Calculated properties

clean tungsten (110) surface, Hf(NO3)4 adsorbed on a full inhibitor layer of acetic acid (bound by AcOH → C2H3O2* + ½ H2; 7.4 per nm²), less one molecule per cell,, 1.48 nm² supercell / optB88-vdW//r²SCAN+rVV10 (remark: not checked against measurements; the adsorbed precursor is ionized, so this holds only at about one per cell) / molecular adsorption energy (negative if bound) -1.27 eV
surface reaction CCHCC_ads → CHC_ads + C2_ads over Ru(10-15) / harmonic transition-state theory on optB88-vdW//rev-vdW-DF2 (remark: the same calculation in rev-vdW-DF2 missed its lab check on barriers) / log10 of the forward rate constant in s⁻¹ (200 °C) 6.9 / log10 of the forward rate constant in s⁻¹ (300 °C) 8.0 / log10 of the forward rate constant in s⁻¹ (400 °C) 8.7 / log10 of the backward rate constant in s⁻¹ (300 °C, per site at unit coverages) -1.2